## CaHg$_7$Se$_{32}$Zn$_{24}$ (Cm)
HSEsol results
computed band gap: 1.71 eV

## AlFeGa$_4$ (I4/mcm)
r2SCAN results
computed band gap: 0.00 eV

## CdHgMg$_2$S$_4$ (I-42m)
DD-r2SCANH with spin-orbit coupling results
computed band gap: 3.22 eV

## NaO$_8$V$_4$ (I4/m)
r2SCAN results
computed band gap: 0.00 eV